Calculated properties

Calculations on Pt3O4 [Pm-3n] with r²SCAN yield a reflectance dip wavelength of 630 nm and a reflectivity at the bottom of the spectral dip of 17 %. Calculations on CuMnS2 [I-42d] with r²SCAN yield a reflectance dip wavelength of 700 nm and a reflectivity at the bottom of the spectral dip of 2 %. With r²SCAN, we obtain for La2Ir2Cu [Immm] a reflectance dip wavelength of 530 nm and a reflectivity at the bottom of the spectral dip of 47 %. With r²SCAN, we obtain for ordered LaCuGe0.5Si0.5 [P-6m2] a reflectance dip wavelength of 490 nm and a reflectivity at the bottom of the spectral dip of 38 %. With r²SCAN, we obtain for ZrCuAuIn [F-43m] a reflectance dip wavelength of 610 nm and a reflectivity at the bottom of the spectral dip of 45 %. Calculations on CuNiS2 [I-42d] with r²SCAN yield a reflectance dip wavelength of 420 nm and a reflectivity at the bottom of the spectral dip of 25 %. With r2SCAN+rVV10, we obtain for FrPdPo [C2/m] a reflectance dip wavelength of 620 nm and a reflectivity at the bottom of the spectral dip of 18 %. With r²SCAN, we obtain for hexagonal Mg2Ni [P6222] a reflectance dip wavelength of 630 nm and a reflectivity at the bottom of the spectral dip of 54 %. With r²SCAN, we obtain for Ca3Pd4Ga4 [I-43m] a reflectance dip wavelength of 510 nm and a reflectivity at the bottom of the spectral dip of 41 %. With r²SCAN, we obtain for NaHg6F12 [R-3] a reflectance dip wavelength of 690 nm and a reflectivity at the bottom of the spectral dip of 0.0 %. Calculations on Ca2Ir2Sn3 [C2/m] with r²SCAN yield a reflectance dip wavelength of 480 nm and a reflectivity at the bottom of the spectral dip of 43 %. Calculations on ZrRu6P4 [P-6m2] with r²SCAN yield a reflectance dip wavelength of 560 nm and a reflectivity at the bottom of the spectral dip of 52 %. With r2SCAN+rVV10, we obtain for BiNiSe [P3m1] a reflectance dip wavelength of 690 nm and a reflectivity at the bottom of the spectral dip of 53 %. Calculations on Ti2CuB2 [Cmmm] with r²SCAN yield a reflectance dip wavelength of 440 nm and a reflectivity at the bottom of the spectral dip of 41 %. With r2SCAN+rVV10, we obtain for Cs2Ag2Cl5 [P4/mmm] a reflectance dip wavelength of 480 nm and a reflectivity at the bottom of the spectral dip of 4 %. With r²SCAN, we obtain for B2 VMn a reflectance dip wavelength of 520 nm and a reflectivity at the bottom of the spectral dip of 46 %.